α-quartz germanium dioxide, +3% biaxial strain parallel to (0001) | r²SCAN+D3(BJ) | energy relative to the unstrained cell: 5.442 meV/atom | mean in-plane stress, positive in tension: 2.090 GPa
tetragonal scheelite bismuth vanadate, ε_[001] = +1%, uniaxial | PBEsol | energy relative to the unstrained cell: 0.469 meV/atom | uniaxial stress, positive in tension: 1.174 GPa
HfMg₂O₄ in No. 12, -0.75% biaxial strain parallel to (100) | r2SCAN | energy relative to the unstrained cell: 1.199 meV/atom | mean in-plane stress, positive in tension: -2.017 GPa
B2Al4P5As in P3m1, -0.75% biaxial strain in the (0001) plane | r2SCAN | energy relative to the unstrained cell: 1.282 meV/atom | mean in-plane stress, positive in tension: -1.543 GPa
ordered In₀.₅Al₀.₅N in No. 160, (101̄0) biaxial strain, ε∥ = +3%, ε⊥ = 0 | PBEsol | energy relative to the unstrained cell: 26.18 meV/atom | mean in-plane stress, positive in tension: 10.52 GPa
AgCuSc₂Se₄ in No. 121, ε_[001] = +1.5%, uniaxial | AM05 | energy relative to the unstrained cell: 0.373 meV/atom | uniaxial stress, positive in tension: 0.342 GPa
AgBaBiSr in No. 216, +3% biaxial strain parallel to (111) | r2SCAN | energy relative to the unstrained cell: 10.57 meV/atom | mean in-plane stress, positive in tension: 1.559 GPa
silver aluminum sulfide in No. 156, +1% biaxial strain parallel to (101̄0) | r²SCAN+D3(BJ) | energy relative to the unstrained cell: 2.031 meV/atom | mean in-plane stress, positive in tension: 1.788 GPa
aluminum monotelluride in No. 225, ε_[001] = -0.75%, uniaxial | PET-OMAD-S (machine-learned potential) | energy relative to the unstrained cell: 0.350 meV/atom | uniaxial stress, positive in tension: -0.684 GPa
AsTe₂ in No. 12, +4.5% shear deformation between [001] and [010] | PBEsol+D3(BJ) | energy relative to the unstrained cell: 2.825 meV/atom | shear stress: 0.823 GPa
tetragonal BaO2 in I4/mmm, +4.5% shear strain between [001] and [110] | OFR2 | energy relative to the unstrained cell: 3.137 meV/atom | shear stress: 1.388 GPa
MgN₂Zn₂ in No. 164, +1% biaxial strain parallel to (0001) | PBEsol | energy relative to the unstrained cell: 1.514 meV/atom | mean in-plane stress, positive in tension: 2.819 GPa
ordered AlP₀.₆As₀.₄ in No. 160, -1.2% biaxial strain parallel to (0001) | PET-OMat-S (machine-learned potential) | energy relative to the unstrained cell: 3.465 meV/atom | mean in-plane stress, positive in tension: -2.136 GPa
silica in No. 72, ε_[100] = -3.6%, uniaxial | non-SCC DFTB (tight binding) | energy relative to the unstrained cell: 2.501 meV/atom | uniaxial stress, positive in tension: -1.739 GPa
strontium zinc oxide in No. 166, +1% biaxial strain parallel to (101̄0) | r²SCAN+D4 | energy relative to the unstrained cell: 1.641 meV/atom | mean in-plane stress, positive in tension: 1.404 GPa
Al2ZrO5 in Cmcm, +1% biaxial strain in the (001) plane, other dimensions held | PBEsol | energy relative to the unstrained cell: 2.898 meV/atom | mean in-plane stress, positive in tension: 4.084 GPa